DFT results

Compound & Symmetry & Case & Method & Remark & Top optical phonon [cm⁻¹] \\
\hline
KAgTe & P6_3/mmc, hexagonal & - & SevenNet-0 (machine-learned potential) & without LO-TO splitting & 126 \\
LaTlS2 & R-3m, rhombohedral & - & vdW-DF3-opt1 & without LO-TO splitting & 243 \\
ZrTaC & R3m & on the lattice of TiTaC & r2SCAN & without LO-TO splitting & 712 \\
LaYV2O8 & I-4m2, tetragonal & at 6 GPa & r2SCAN & without LO-TO splitting & 941 \\
Cu6SnWSe4S4 & Imm2, orthorhombic & +1.6% biaxial strain in the (010) plane & HSE06 & without LO-TO splitting & 442 \\
Hf2HgI2Br2 & C2/m, monoclinic & on the lattice of Ti2HgI2Br2 & PBEsol & without LO-TO splitting & 201 \\
YTeI & Pmmn, orthorhombic & - & HSE06+D3 & without LO-TO splitting & 186 \\
VMnIrNi & Pmmm, orthorhombic & - & MACE-MPA-0 (machine-learned potential) & without LO-TO splitting & 255 \\
MnRuPdAl & F-43m, cubic & on the lattice of MnRuNiAl & HSE06 & without LO-TO splitting & 326 \\
Be2Si2P3Sb & C2 & - & PBEsol & without LO-TO splitting & 592 \\
Ga2Al3PSb4 & R3m, rhombohedral & - & PBEsol & without LO-TO splitting & 412 \\
Hf5Mo & Cmmm & - & PBEsol & without LO-TO splitting & 188 \\